## clean copper (111) surface, reaction Hf(OiPr)4 → Hf(OiPr)3* + OiPr* (Hf(OiPr)4 = tetraisopropoxohafnium) at a full inhibitor layer of acetylacetone (enol) (bound by Hacac → C5H7O2* + ½ H2; 2.7 per nm²), cell footprint 1.48 nm²
r2SCAN+rVV10 results
remark: an unconfirmed saddle; the inhibitors move aside, over an unknown barrier
reacting Hf-O distance at the transition state: 3.21 Å
reacting O-Cu distance at the transition state: 1.97 Å